Task: estimate the SevenNet-0 (machine-learned potential) result for Pd4GeSi (Pmn21).
Answer: bulk modulus 152 GPa

Q: What does PBE give for Cd4S3Se (C2/m) ((001) plane strained biaxially by -1%)?
A: The density of states within about 0.2 eV of the Fermi level is 0.060 states/eV per atom, the energy relative to the unstrained cell is 1.932 meV/atom and the mean in-plane stress, positive in tension is -1.240 GPa.